alpha-alumina (R-3c), phosphorus atom occupying an oxygen lattice site (PO) by r2SCAN meta-GGA → Bader charge of the P atom (defect charge -1) -2.29 e
a-Si3N4 with an areal density of 4.3 per nm² for NH2 and 4.3 per nm² for NH, reaction N-H* + SiMe2Cl2 → N-SiMe2Cl* + HCl (SiMe2Cl2 = dichlorodimethylsilane), 1.16 nm² cell, gas at 10 Pa by transition-state theory on HSE06-D3(BJ)//r2SCAN+rVV10 (remark: not checked against measurements; its edge-sharing tetrahedra may be unusually reactive; one patch of a glass that a learned potential made; other bonds change too; the adsorbed by-product has given its proton to another atom; the slab has a lower form) → Arrhenius activation energy of desorption of the gaseous product (250 °C) 0.97 eV, log10 of the rate constant of desorption of the gaseous product in s⁻¹ (250 °C) 6.6